First-principles data

crystal	symmetry	system	theory	remark	Hf 4f binding-energy shift from the defect-free crystal in the initial-state approximation (average of 2 atoms 3.3 Å from the defect center) [eV]	Hf 4f binding-energy shift from the defect-free crystal in the initial-state approximation (average of 2 atoms 5.0 Å from the defect center) [eV]	Hf 4f binding-energy shift from the defect-free crystal in the initial-state approximation (average of 2 atoms 5.2 Å from the defect center) [eV]
monoclinic hafnia	#14	F$_\text{i}$–F$_\text{i}$ center, net charge -2 e	r²SCAN	such values missed their lab check, which had only other elements; the frozen core may make Hf's shifts 10 to 20% too large	-0.36	-0.06	-0.12